Calculated properties

Task: estimate the LAK result for Mg3Au intermetallic (#185) (r2SCAN structure).
Answer: average Fermi velocity 9.85 ×10⁵ m/s

Q: What does r2SCAN + spin-orbit coupling give for niobium telluride (NbTe4) (#124) (r2SCAN structure) (remark: without dispersion, so weakly bound layers or chains may lie too far apart)?
A: The average Fermi velocity is 4.49 ×10⁵ m/s.

Q: What does r2SCAN + spin-orbit coupling give for Heusler Ni2ZnGe (r2SCAN structure)?
A: The average Fermi velocity is 7.06 ×10⁵ m/s.

Task: estimate the HSE06 hybrid DFT result for ZrBi2 intermetallic (#58) (r2SCAN structure, axes c < a < b) (remark: without dispersion, so weakly bound layers or chains may lie too far apart).
Answer: average Fermi velocity 4.24 ×10⁵ m/s

Task: estimate the r2SCAN meta-GGA result for lanthanum palladium antimonide (LaPdSb2) (#129) (r2SCAN structure) (remark: without dispersion, so weakly bound layers or chains may lie too far apart).
Answer: average Fermi velocity 5.19 ×10⁵ m/s

Task: estimate the LAK result for rhodium germanide (Rh5Ge3) (#55) (r2SCAN structure, axes c < a < b).
Answer: average Fermi velocity 2.70 ×10⁵ m/s

Q: What does DFT (PBEsol) give for lutetium ruthenium germanide (LuRuGe) (#62) (r2SCAN structure, axes b < a < c)?
A: The average Fermi velocity is 3.08 ×10⁵ m/s.

Q: What does DFT (PBEsol) give for YCoAl2 intermetallic (#63) (r2SCAN structure, axes a < c < b)?
A: The average Fermi velocity is 3.45 ×10⁵ m/s.